| compound | symmetry | method | result |
|---|---|---|---|
| PtLa₂P₂ | P6₃/mmc, No. 194 | r²SCAN | Im ε_inter at ħω = 3 eV 8.9; Im ε_inter at ħω = 5 eV 8.1 |
| IrCo | Pmmn, No. 59 | r²SCAN | Im ε_inter at ħω = 0.5 eV 59; Im ε_inter at ħω = 0.75 eV 63; Im ε_inter at ħω = 1 eV 49; Im ε_inter at ħω = 1.25 eV 46; Im ε_inter at ħω = 1.5 eV 48; Im ε_inter at ħω = 2 eV 40 |
| Pt₉Y₂Sb | P4/mmm, No. 123 | r²SCAN | Im ε_inter at ħω = 0.5 eV 34; Im ε_inter at ħω = 0.75 eV 34; Im ε_inter at ħω = 1 eV 34; Im ε_inter at ħω = 1.25 eV 29; Im ε_inter at ħω = 1.5 eV 28; Im ε_inter at ħω = 2 eV 25 |
| Nb₈K₃O₂₁ | P6₃/mcm, No. 193 | r²SCAN | Im ε_inter at ħω = 3 eV 0.00; Im ε_inter at ħω = 5 eV 7.5 |